Calculated properties

Task: estimate the DFT (PBEsol) result for a beryllium dopant on a copper site (site 2 of 3) in Cu2C3S3 in P-1 (1-in-8 replacement).
Answer: substitution energy E_sub -0.47 eV